First-principles data

At the PBEsol level, Mn3Fe3Ga2 [C2/m] shows a volume of 11.6 Å³/atom.
At the PBEsol level, cubic ordered Sr0.5Ca0.5TiO3 [Fm-3m, #225] shows a formation energy of -3.25 eV/atom.
At the LAK level, orthorhombic ordered Hf0.5Zr0.5GeSe4 [C222, #21] (at a pressure of 4 GPa) shows a density of states within about 0.4 eV of the Fermi level of 0.451 states/eV per atom.
At the PBEsol level, tetragonal CdP2 (cadmium phosphide) [I4122, #98] shows a formation energy of -0.11 eV/atom.
According to SevenNet-0 (machine-learned potential), orthorhombic RbVMnO6 (rubidium vanadium manganese oxide) [Imma, #74] has a lowest optical phonon at the zone centre (negative if imaginary) of -262.2 cm⁻¹.
At the PBEsol level, orthorhombic CuCo2O2S2 [Imma, #74] shows a calculated band gap of 0.00 eV.
According to r2SCAN, trigonal VMoN2 (vanadium molybdenum nitride) [P3m1, #156] has a density of states within about 0.2 eV of the Fermi level of 0.409 states/eV per atom.
According to PBE, Ag2ClBr [R-3m] (-1.5% biaxial strain in the (0001) plane) has a lattice constant a of 3.993 Å, a lattice constant c of 20.19 Å, a density of 5.914 g/cm³, a mean distance to the nearest neighbour of 2.837 Å, a shortest distance from Cl to its first shell of neighbours of 2.820 Å and a longest distance from Cl to its first shell of neighbours of 2.820 Å.